First-principles data

compound, case, theory, remark, desorption energy [eV]
otherwise H-covered 4H-SiC(000-1), "reaction CH3* → CH3(g) (desorption of a radical) at a surface C atom, a neighbouring C bears H, 0.98 nm² cell", ωB97M-V//r2SCAN+rVV10, not checked against measurements, 4.07